majindeite (Mg2Mo3O8) was studied in HSE06, where its E_form equals -2.26 eV/atom.
Within HSE06+D3, ordered Mg0.25Hg0.25Cd0.5S (I-42m, No. 121) is found to have an E_form of -0.83 eV/atom.
Within HSE06+D3, Bi2TeO6 (Cmce, No. 64) is found to have a net magnetic moment μ of 0.00 μ_B/atom.
ThAu2 (P6/mmm, No. 191) was studied in r²SCAN+rVV10, where its E_form equals -0.76 eV/atom.